Computed values

Within r2SCAN, the substitutional-interstitial Si-H pair (Si on the Al site) in Al (space group Fm-3m) (108-site supercell, 3.29 Å apart, sharing 3 host neighbours, H beside 6 Al) is found to have a shortest H-Al interatomic distance of 1.97 Å.
the CsCl-type IrAl(110) / 4 atomic planes of bcc Ta(110) / CsCl-type IrAl(110) junction (listed from the bottom up, matched at 4:6:4 surface cells, strained by up to 3.1%, each crystal's close-packed rows turned from the last one's by 16° then 16°) was studied in r2SCAN (remark: an idealized interface), where its interlayer spacing (between the lower IrAl and the Ta) equals 2.35 Å, its smallest nearest-neighbour Al–Ta separation between the lower IrAl crystal and the tantalum equals 2.81 Å and its smallest nearest-neighbour Ir–Ta separation between the lower IrAl crystal and the tantalum equals 2.75 Å.
Within LAK on r²SCAN geometries, an O atom (bonded to 3 In and 1 Ga at 1.90 to 2.23 Å) in amorphous InGaZnO4 quenched at 3 K/ps (defect-free, quenched sample 1) (remark: such values missed their lab check; a learned potential made the glass; the sign means little, as η is near 1) is found to have a NQCC C_Q for ¹⁷O of -2.90 MHz.
Within r²SCAN+rVV10, the reaction PH3(g) → PH2* + H* (dissociative adsorption) at the two atoms of one dimer (bare Si and bare Si) on otherwise Cl-covered Si(001) with a (2×1) reconstruction (2.36 nm² cell) is found to have a transition-state interatomic distance of the P–Si bond made in the reaction of 2.28 Å, a transition-state interatomic distance of the H–Si bond made in the reaction of 2.05 Å, a TS bond length of the P–H bond that is cleaved of 1.58 Å and a lower-bound estimate of the transition structure's imaginary frequency of 903 1/cm.
Y on Ta's site in amorphous Ta2N (mean over sites) was studied in r2SCAN (remark: not checked against measurements; a learned potential made the glass; some hops end in hardly any well; only 1 site gave a value; sites were chosen for an easy hop of the host's atom), where its relative activation energy for vacancy hopping vs Ta (barrier difference less binding) equals -1.31 eV.
Within one-shot HSE06 on r²SCAN+rVV10 orbitals and geometries, a freestanding (100)-oriented monoclinic ZrO2 (P21/c) thin film with a thickness of 6 cation layers (at -1.5% biaxial strain, bare) (remark: not checked against measurements; the k-mesh can miss a band edge) is found to have a mean electron affinity χ of the two faces, referenced to the bulk conduction band minimum of 3.00 eV.
a single O-for-Al substitution in the surface plane of IrAl(110) with mixed Al/Ir termination (O relaxes off the site) was studied in BEEF-vdW on rescaled rev-vdW-DF2 geometries (remark: the same calculation in rev-vdW-DF2 missed its lab check on pure metals; reference state: a whole plane shifted sideways, so it may depend on the slab's size), where its energy change on moving the impurity to this site from an equivalent site 4.4 Å below the surface equals -2.52 eV.
Within ωB97M-V//ωB97X-D3(BJ), gaseous RuOF2 (name: difluorooxoruthenium) is found to have a Ru 4d character of the orbital vacated on vertical ionization of 76 %, a F 2p character of the orbital vacated on vertical ionization of 10 %, a Ru 5s character of the orbital vacated on vertical ionization of 9 % and a √⟨r²⟩ of the orbital emptied upon vertical ionization of 1.2 Å.
Within r²SCAN+rVV10, the band of the Si-O stretch of O bonded to Hf and Si (mixed with the antisymmetric Hf-O stretch of O bonded to Hf and Si; the 2nd highest in wavenumber of 3 such; one mode per cell) at the reacting site after the step O-H* + (O)2HfCl2* → (O)3HfCl* + HCl (earlier: HfCl4 binds at O-H and loses Cl as HCl, then the grafted group loses Cl as HCl to another O-H) on amorphous SiO2 with 4.1 OH per nm² (1.5 nm² cell) (remark: such values missed their lab check in r2SCAN+rVV10; one small patch, and a learned potential made the glass; the product may have lower forms) is found to have a harmonic frequency ω of 996 1/cm and a harmonic wavenumber after deuteration (H → D) of 996 1/cm.
An ordered monolayer of the sulfonic acid C10H5F17O3S (R-SO3H → RSO3* + ½ H2, R = 1H,1H,2H,2H-perfluorodecyl) on clean copper (111) surface (3.64 molecules per nm², 2 per cell) was studied in rev-vdW-DF2 (remark: not checked against measurements), where its average reaction energy per adsorbate (uncoated surface and gas as reference, negative = favourable) equals -1.70 eV, its areal reaction energy ΔE/A (uncoated surface and gas as reference, ΔE < 0 favorable) equals -6.2 eV/nm² and its work function of the bare surface equals 5.05 eV.
An ordered monolayer of the phosphonic acid C8H19O3P (R-PO(OH)2 → RPO3H* + ½ H2, R = octyl) on clean silver (111) surface was studied in rev-vdW-DF2 (remark: this kind of calculation missed its lab check), where its grafting density giving the lowest per-molecule energy (of 3.47, 3.97 and 4.63) equals 3.97 molecules/nm².
The reaction [C2H5O]* + Hf(NMe2)4 → NMe2* + [C2H5O]Hf(NMe2)3 (Hf(NMe2)4 = tetrakis(dimethylamido)hafnium) at a full inhibitor layer of ethanol (bound by EtOH → C2H5O* + ½ H2; 6.7 per nm²) on bare W(110) (1.48 nm² cell) was studied in r²SCAN+rVV10 (remark: an inhibitor lifts off the surface, over an unknown barrier; an unconfirmed saddle), where its reacting Hf-O distance at the transition state equals 2.05 Å, its reacting Hf-N distance at the transition state equals 2.89 Å and its reacting N-W distance at the transition state equals 2.43 Å.